Simulation summary

We ran PBE0-D3(BJ)/SMD//B3LYP-D4 with 12 explicit outer waters on the aqueous complexation reaction [Hf(C6H4O2)(OH)4]²⁻ + C6H6O2 = [Hf(C6H4O2)2(OH)2]²⁻ + 2 H2O (ligand, in any protonation state: catecholate) (remark: not checked against measurements, and ωB97M-V/SMD's mean absolute error on binding constants is 2.5 log units) and found that its log K value for the reaction at 25 °C is 9.2.
We ran harmonic transition-state theory on RPBE//rev-vdW-DF2 on the reaction Ti(C6H6)2* → Ti(cyclo[CCHCHCHCHCH])(C6H6)* + H* on N/Ti-terminated TiN(100) (remark: the barrier may be too low, as DFT didn't follow the whole path; the reactant is unbound in this method, so this means little) and found that its decadic logarithm of the forward rate coefficient in s⁻¹ at 200 °C is 3.2, its decadic logarithm of the forward rate coefficient in s⁻¹ at 300 °C is 4.8 and its decadic logarithm of the forward rate coefficient in s⁻¹ at 400 °C is 6.0.
When vanadium on Ti's site in free-standing monolayer TiS3 is calculated with dielectric-dependent range-separated hybrid r²SCAN, the preferred charge state when the Fermi level lies at the middle of the band gap is 0.00 e and the single stable charge state is 0.00 e.
We ran r²SCAN+rVV10 on tetragonal (P42/nmc) Hf0.5Zr0.5O2 with Sr on 6.25% of the cation sites and compensating vacancies on 3.12% of the O sites (clamped to the polar phase's (001) plane at +2% biaxial strain, in its own lowest orientation, one quasi-random Hf15Zr15Sr2O62 cell) (remark: not checked against measurements; the tetragonal cell is distorted, and is tetragonal only on average) and found that its pseudocubic lattice parameter, shortest axis is 5.053 angstrom, its intermediate edge length of the pseudocubic cell is 5.146 angstrom and its largest of the three pseudocubic cell lengths is 5.380 angstrom.